First-principles data

According to MS-PBEl, Pd at the Fe position (Pd_{Fe}) (site 4 of 4) in Fe₁₃Ge₃ (space group Pm3̄m) (7.69% Pd) has a density of states within about 0.4 eV of the Fermi level of 0.684 states/eV per atom, a spin polarisation near the Fermi level of -30.46 %, a net spin moment of the cell of 28.98 μB and a largest spin moment on one atom of 2.748 μB.
According to r2SCAN, a neutral missing N atom (v_{N}) in CaZrN₂ (space group R3̄m) (28-atom cell, from the pure elements) has a formation energy of 3.8 eV.
According to LDA+SOC, a two-dimensional (2D) nanosheet of LaPtI (space group P3̄m1) (1 layer) has an electron affinity of 4.2 eV.
According to HISS, a (110)-oriented HfIrCoAl surface (space group F4̄3m) (8.7 Å film) (remark: doubtful) has a work function of 4.3 eV.
At the HSE06 level, Sc₅Ru₄Pt (space group P4/mmm) (remark: doubtful: it includes the strain energy of another functional's geometry) shows a formation energy of -0.9 eV/atom.
According to PBEsol, MgYPd₅P₂ (space group P4/mmm) has an elastic constant C33 of 221.2 GPa, an elastic constant C44 of 73.63 GPa, a Poisson's ratio (Hill average) of 0.326, a longitudinal speed of sound in a polycrystal of 5.247 km/s, a transverse speed of sound in a polycrystal of 2.664 km/s and an elastic Debye temperature of 356.8 K.
At the BEEF-vdW level, Sc at the Nb position (Sc_{Nb}) in Hf₂NbC₃ (space group P3̄m1) (1 in 4) shows a substitution energy of -0.3 eV.
According to HSE06, Ag₉Cu₉Al₁₆In₂ (space group Cm) (middle pair) has a density of states within about 0.4 eV of the Fermi level of 0.249 states/eV per atom.
According to HSE06, Sr at the Ta position (Sr_{Ta}) (site 1 of 2) in triclinic BiTaO₄ (1 in 4) has a substitution energy of 6.8 eV.
According to TASK, ZrTi₃O₈ (space group Pm) has an onset of strong absorption (10 per μm) of 3.912 eV, a reflectance at 589 nm of 15.59 %, a refractive index at 589 nm of 2.305, an extinction coefficient at 589 nm of 0.000, a refractive index at 193 nm of 2.063 and an extinction coefficient at 193 nm of 0.877.
At the WC level, the (110) surface of Sc5PdGa4 (space group P4/mmm) (9.4 Å film) (remark: doubtful: it includes the strain energy of another functional's geometry) shows a surface energy of 1.4 J/m2.
According to HSE06, S at the N position (S_{N}) in V₄CP₂N (space group P3̄m1) (1 in 4) has a density of states within about 0.4 eV of the Fermi level of 0.306 states/eV per atom.
At the HSE06 level, a neutral Hf-on-Zr antisite (site 2 of 2) in HfZr3N4 (space group P-6m2) (32-atom cell) shows a density of states within about 0.4 eV of the Fermi level of 0.204 states/eV per atom.
According to r2SCAN, a (100)-oriented Ba₅Mg surface (space group C2/m) (20.5 Å film) has a surface energy of 0.3 J/m2.
At the r2SCAN-L level, a neutral missing C atom (v_{C}) in Hf₂ZnC (space group R3̄m) (28-atom cell, from the pure elements) (remark: doubtful: it includes the strain energy of another functional's geometry) shows a formation energy of 3.2 eV.
According to TASK, a (010)-oriented CsRbIn₂O₂ surface (space group Cm) (5.3 Å film) (remark: doubtful: the cells may differ in a second way, such as a distortion that only some of them made, so their differences needn't come from the stated change) has an ionization potential of 2.7 eV.